{"formula": "low-density a-InGaZnO4 (ρ = 4.75 g/cm³)", "case": "In atom (bonded to 5 O at 2.05 to 2.37 Å), quenched sample no. 2, free of defects", "xc": "r2SCAN meta-GGA", "remark": "such values missed their lab check, which had only other elements; a learned potential made the glass", "¹¹⁵In NMR quadrupolar coupling parameter C_Q [MHz]": 137, "η (EFG)": 0.43}